We ran PBE on beta-Si₃N₄ (remark: doubtful: it includes the strain energy of another functional's geometry) and found that its energy relative to the P31c phase is -0.03 meV/atom. When beta-Sn₃N₄ is calculated with RPBE (remark: doubtful: it includes the strain energy of another functional's geometry), the energy relative to the P31c phase is 1.89 meV/atom.